DFT results

At the r2SCAN+rVV10 level, rutile TiO2 with 1 Pb for Ti and 2 interstitial H in 16 formula units (lowest arrangement found, stress-free, space group P1) (remark: not checked against measurements; the rutile cell can't hold a distortion that may lower it) shows an average Ti bond length of 1.948 angstrom, a shortest Ti bond length of 1.810 angstrom, an effective coordination number of Ti of 5.6, a maximum titanium offset with respect to its site in the ideal structure of 0.29 angstrom, an average Pb bond length of 2.327 angstrom and a shortest Pb bond length of 2.280 angstrom.